Zn3HgS4 (space group P3m1, #156), biaxial ε∥ = +2%, (0001) plane by r²SCAN -> perpendicular strain ε⊥ along the (0001) normal -1.328 %